First-principles data

* CrSiTe3 (R-3): LDA ΔHf -0.11 eV per atom
* NaCd2InBr6 (R3): r2SCAN+rVV10 electron effective mass 0.50 m_e
* HfTiNbIn (P4mm): PBEsol θD from elastic constants 285.2 K
* ordered Hf0.5Ti1.5P (I4mm): HSE06 bulk modulus B0 167 GPa
* CsAlSi (P-6m2): AM05 bulk modulus B0 32 GPa
* ZrNb2Mo3 (P4/mmm): r2SCAN resistivity ρ at 300 K 12.7 μΩ-cm
* Al2CO (P-4m2), +1% biaxial strain parallel to (001): LDA average volume per atom 10.9 Å³/atom
* MgPbC4N4S4 (I-4), cell parameters taken from MgHgC4N4S4: HSE06 calculated bandgap energy 3.35 eV
* CdZn2S3 (P63mc): PET-OMat-S+D3(BJ) (machine-learned potential) average volume per atom 21.3 Å³/atom
* Ti4Pt4Sn3Si (P-43m): r2SCAN bulk modulus B0 158 GPa
* Pb2CdSnSe4 (R3m): MACE-MPA-0 (machine-learned potential) bulk modulus B0 48 GPa
* Mg2ZnO3 (Cc): PBEsol average volume per atom 11.9 Å³/atom